bcc W Σ3 (112)[1-10] symmetric tilt grain boundary containing F solute, one solute atom per 0.74 nm²
functional: RPBE
remark: the same calculation in r2SCAN missed its lab check
E_seg,min (from a bulk W substitutional site, negative if bound): -1.04 eV